## A-site-ordered perovskite LaMn3Cr4O12
HSE06 hybrid DFT results
calculated minimum vertical gap between the valence and conduction bands: 3.44 eV
mass per unit volume: 5.81 g/cm^3